Calculated properties

According to r2SCAN+rVV10, the etch step (*Si)2(*SiH)SiF + H2O(g) → (*Si)2SiF(OH) + *SiH2 (H2O breaking the Si-Si dimer bond) on Si(100)-(2×1):H with one H on each dimer atom (in-plane supercell area: 1.18 nm2) (remark: not checked against measurements) has an adsorption energy of the unreacted molecule (negative = exothermic) of -0.29 eV and a ΔE_rxn (separated reactants → product) of -1.15 eV.

According to rev-vdW-DF2//r2SCAN+rVV10, the reaction O-WF5* + ZnEt2 → O-WEtF4* + ZnEtF (ligand swap with a co-reactant; following O-H* + WF6 → O-WF5* + HF; the grafted W is bonded to one O of the surface) on hydroxylated α-cristobalite SiO2(101) with 4.9 single silanols per nm² (1.63 nm² simulation cell) (remark: not checked against measurements) has a precursor-state adsorption energy before reaction (negative = bound) of -0.56 eV, an energy of the separated products relative to the separated reactants of 0.45 eV, a reaction energy ΔE, separated reactants → separated products, at the most favorable site found of 0.32 eV, a reaction energy ΔE, separated reactants → adsorbed products (before desorption) of -0.78 eV and a desorption energy of the gas-phase product of 1.23 eV.